| formula | system | method | remark | Fermi-referenced Ru 3d5/2 XPS binding energy calibrated to a single measured peak [eV] | XPS chemical shift of Ru 3d5/2 from the substrate component [eV] |
|---|---|---|---|---|---|
| pristine Ru(0001) | surface Ru atom (bonded to 9 Ru, and to O of the adsorbate; level with the adsorbate-free surface's top heavy atom; one of 2 alike) beside reacted Cr(CO)6 (split into C4CrO4 (on Ru) and 2 × CO (on Ru)), 0.99 nm⁻² coverage | RPBE ΔSCF on r2SCAN+rVV10 geometries | its lab check passed, but had no case like this; other products may be lower | 279.78 | -0.21 |